Boltzmann equation in r2SCAN gives Ca2In2O5 (Pnma, No. 62) a r2SCAN BTE coherent share of κ_lat at 300 K of 13.08 %, a r2SCAN Boltzmann-transport lattice thermal conductivity anisotropy (highest/lowest direction) at 300 K of 1.18, a minimum over directions of the lattice thermal conductivity κl at 300 K from r2SCAN Boltzmann transport of 3.68 W/(m·K), an average phonon linewidth-to-frequency ratio at 300 K from the Boltzmann transport equation with r2SCAN of 2.26 % and a mean κ_lat at T = 300 K obtained by solving the phonon Boltzmann equation with r2SCAN force constants of 3.91 W/(m·K).

r²SCAN gives Ti3Mo3Ga2 (R32) (remark: the magnetic order is undecided) a maximum on-site magnetic moment of 0.14 Bohr magnetons, a magnetization of 0.05 T, an abs(P(EF)) of 13 % and an E(lowest non-FM order) − E(FM) of 4 meV per magnetic atom.

r2SCAN, from the Fermi surface gives Ag3Sn4 (R-3m, No. 166) a directionally averaged Drude plasma energy of 7.06 eV.

r²SCAN gives a (101)-oriented surface of TaVIr2Ge2 (I-42d, No. 122) (remark: may be polar) a surface formation energy of 2.51 J m⁻².

r²SCAN gives FeNi6Zn (Fm-3m) a calculated band gap of 0.00 eV.

r²SCAN predicts that Sn5Te6 (R-3m) has a formation energy of -0.25 eV/atom.

r2SCAN+rVV10 gives Li2PbSnBi4Sb2 (R3m, No. 160) a ρ of 7.73 g/cm3, a ΔE vs. competing phases of 19 meV atom⁻¹, an E_coh of 2.75 eV/atom and a total DOS at the Fermi energy of 0.06 per eV per atom.

r²SCAN gives CoZn (I41/amd, No. 141) a calculated band gap of 0.00 eV.

r²SCAN predicts that a (10-10)-oriented surface of RuB3 (P-6m2, No. 187) has a surface formation energy of 2.20 J m⁻².

a learned potential, in random cells that it relaxed and DFT didn't gives SrCa3Al3Si5 (P3m1, No. 156) (pair: Al Si) an ordering energy from a machine-learning potential, with cells relaxed by the potential rather than by DFT of 41 meV atom⁻¹.

Boltzmann equation in the hybrid HSE06+D3 gives Sr2CoO2I2 (I4/mmm, No. 139) (temperature: 300) (remark: without scattering by spins) an orientationally averaged κph at T = 300 K from the BTE with HSE06 force constants of 2.64 W/(m·K), a lattice thermal conductivity along the least conductive direction at 300 K (BTE, HSE06) of 0.72 W/(m·K) and a lattice thermal conductivity anisotropy ratio κ_max/κ_min at 300 K (BTE, HSE06) of 5.00.

r2SCAN+rVV10 gives Mg2PdAgSnSb (Pmm2) an absolute reflectance anisotropy between polarizations at 633 nm of 6 points and a red-green coordinate a* minus yellow-blue coordinate b* of 53.

Boltzmann equation in r2SCAN+U gives Y2NiGeO6 (P21/c, No. 14) (temperature: 300) a mean fractional phonon linewidth ⟨Γ/ω⟩ at T = 300 K from r²SCAN+U of 1.9 % and a κC/(κP + κC) at T = 300 K (r2SCAN+U phonon BTE) of 6.80 %.

an independent-particle absorption spectrum (r2SCAN+rVV10, shifted to HSE06's gap) predicts that HgMoAsPSe2 (P3m1, No. 156) (gap: HSE06, wavelength: 954, thickness: 500) has a calculated offset of the absorption edge above Eg of 0.05 eV, a RI at 954 nm of 4.55 and an optical birefringence at 954 nm of 1.115.

r2SCAN+rVV10 gives Zn2AsI (Pna21, No. 33) a ρ of 5.15 g/cm3, a ΔE vs. competing phases of 4 meV atom⁻¹ and an E_coh of 2.35 eV/atom.

r²SCAN gives a (010)-oriented surface of CaRhSn2 (Cmcm, No. 63) a vacuum work function of 2.98 eV.

r²SCAN predicts that SrLu2H4O2 (I4/mmm, No. 139) has a minimum splitting between the top two valence bands near the VBM of 1.77 eV, a hole effective mass in the lightest direction of 0.40 m_e, a hole effective mass in the heaviest direction of 0.44 m_e, an abs(Ev↑ − Ev↓) of 0.00 eV and a VB1–VB2 splitting at the VBM of 1.93 eV.

r2SCAN+U gives Bi2MnTiO6 (P21, No. 4) a net magnetic moment μ of 0.00 μB/atom.

HSE06 with spin-orbit coupling where it matters gives Zn4In2As3I5 (Amm2, No. 38) a CBM effective mass of 0.19 m_e.

r2SCAN, for the best-conducting or the mean polarisation predicts that Nb3Mo2TcAl2 (C2, No. 5) (remark: above a zero of ε1 at 0.17 eV that is too damped to count) has a lowest plasmon excitation energy (polarization-averaged or polarized along the best-conducting direction) of 20.41 eV.

r²SCAN gives La4Ge3 (I-43d) a formation energy of -0.97 eV/atom.

r²SCAN predicts that CdGaAsS (Pmn21) has a calculated smallest direct gap of 1.04 eV.

HSE06 with spin-orbit coupling where it matters, at 300 K predicts that W2As4Te3Se (Pm, No. 6) (carriers: holes) has a HSE06 hole DOS mass of 0.79 m_e.

r²SCAN predicts that a (111)-oriented surface of FeCo2Ni (P4/mmm, No. 123) has a vacuum work function of 4.95 eV.

the Boltzmann equation for a metal (r2SCAN, scaled by Ziman's formula, with PBEsol's spin-orbit correction) predicts that BaPt3Zn2 (P6/mmm) (spin-orbit: if heavy) has a r2SCAN Ziman electron-phonon resistivity at 77 K, SOC-corrected where applicable of 2.54 μΩ cm.

r²SCAN predicts that Ba3MgGeN4 (Pnna) has an atomic volume of 18.5 A^3/atom.

AMSET without the carriers' screening of phonons (r2SCAN's bands fitted to HSE06's, with spin-orbit coupling) gives Ra2SiSb4 (I-42d, No. 122) (temperature: 300, bands: hse06, carriers: electrons, doping: 19) an AMSET-predicted Seebeck coefficient α at 300 K for 10¹⁹ cm⁻³ electron doping of -288 uV/K, a maximum n-type power factor at 300 K (AMSET) of 9.3 μW/(cm K²), a (S²σ)_max along the best-performing axis (n-type, T = 300 K, AMSET) of 10.5 μW/(cm K²), an AMSET n-type PF_best/PF_worst at 300 K and the optimal doping for the best axis of 1.4 and a zT_max (n-type, 300 K, assumed κ_lat) of 0.19.

GGA-PBEsol gives Zr2Tc2C3 (C2/m, No. 12) a net magnetic moment μ of 0.00 μB/atom.

r²SCAN gives Al7O3(PO4)5 (P1, No. 1) a ρ of 2.49 g/cm3, a ΔE vs. competing phases of 39 meV atom⁻¹ and an E_coh of 5.95 eV/atom.

r²SCAN predicts that Sc2TiB4N (R3m, No. 160) has a phonon-limited resistivity at 300 K along the most conductive direction (r2SCAN, with any spin-orbit correction) of 13.49 μΩ cm.

HSE06 predicts that Ba3Lu2In2O9 (R3, No. 146) has a calculated smallest direct gap of 4.12 eV.

r2SCAN+rVV10 predicts that a (031)-oriented surface of Ir3Ge2Te (Pnma, No. 62) has a vacuum work function of 4.74 eV.